DFT results

formula & symmetry & case & method & remark & result \\
\hline
monoclinic Ba(IO$_{3}$)$_{2}$ (barium iodate) & C2/c & - & HSE & - & maximum directional lattice thermal conductivity κ$_{lat}$ at T = 300 K (BTE with HSE06 force constants) 1.38 W/m-K \\
rhombohedral La$_{2}$SnTe & R-3m & temperature: 300 & HSE & without scattering by electrons; metallic, and in good metals electrons carry most of the heat; the lattice part leaves out scattering by electrons, so may be too high & maximum directional lattice thermal conductivity κ$_{lat}$ at T = 300 K (BTE with HSE06 force constants) 13.55 W/m-K; average lattice thermal conductivity without isotope scattering at 300 K from the Boltzmann transport equation using HSE06 13.90 W/m-K; aa component of the lattice thermal conductivity tensor at 300 K (phonon Boltzmann equation, DFT-HSE06) 13.55 W/m-K; HSE06-BTE κ$_{l}$ ∥ b at 300 K 13.55 W/m-K; c-axis κ$_{l}$ at T = 300 K obtained by solving the BTE at the HSE06 level 12.84 W/m-K \\
La2TeS2 & P-3m1 & temperature: 300 & HSE06+D3 & - & maximum directional lattice thermal conductivity κ$_{lat}$ at T = 300 K (BTE with HSE06 force constants) 7.13 W/m-K; average lattice thermal conductivity without isotope scattering at 300 K from the Boltzmann transport equation using HSE06 6.24 W/m-K; fraction of the scattering of heat-carrying phonons arising from four-phonon (4ph) processes in an HSE06 Boltzmann transport calculation at 300 K 8.0 %; κ-weighted median phonon MFP (HSE06, BTE, 300 K) 40.2 nm; aa component of the lattice thermal conductivity tensor at 300 K (phonon Boltzmann equation, DFT-HSE06) 5.67 W/m-K; HSE06-BTE κ$_{l}$ ∥ b at 300 K 5.67 W/m-K \\
wurtzite-stannite copper zinc tin sulfide & - & - & HSE & - & maximum directional lattice thermal conductivity κ$_{lat}$ at T = 300 K (BTE with HSE06 force constants) 9.21 W/m-K \\
triclinic LuMoO$_{4}$ & P-1 & temperature: 300 & HSE & - & maximum directional lattice thermal conductivity κ$_{lat}$ at T = 300 K (BTE with HSE06 force constants) 8.31 W/m-K; average lattice thermal conductivity without isotope scattering at 300 K from the Boltzmann transport equation using HSE06 7.08 W/m-K; fraction of the scattering of heat-carrying phonons arising from four-phonon (4ph) processes in an HSE06 Boltzmann transport calculation at 300 K 3.7 %; κ-weighted median phonon MFP (HSE06, BTE, 300 K) 39.4 nm; aa component of the lattice thermal conductivity tensor at 300 K (phonon Boltzmann equation, DFT-HSE06) 7.39 W/m-K; HSE06-BTE κ$_{l}$ ∥ b at 300 K 7.38 W/m-K \\
orthorhombic BaNb$_{2}$O$_{6}$ (barium metaniobate) & Pbam & - & HSE & - & maximum directional lattice thermal conductivity κ$_{lat}$ at T = 300 K (BTE with HSE06 force constants) 6.32 W/m-K \\
monoclinic BeGeAsP & Cc & - & HSE & - & maximum directional lattice thermal conductivity κ$_{lat}$ at T = 300 K (BTE with HSE06 force constants) 55.50 W/m-K \\
BaCuScS3 & Cmcm & - & HSE & - & maximum directional lattice thermal conductivity κ$_{lat}$ at T = 300 K (BTE with HSE06 force constants) 4.08 W/m-K \\